Within r2SCAN+rVV10, aniline adsorbed on Cl/NH-terminated β-Si3N4(0001) (6.0 Cl nm⁻², 6.0 NH nm⁻²) (1.50 nm² cell) is found to have a shortest N–Cl distance between the molecule and the surface (N in the molecule, Cl in the surface) of 3.28 Å and a Bader charge of the adsorbate of 0.02 e.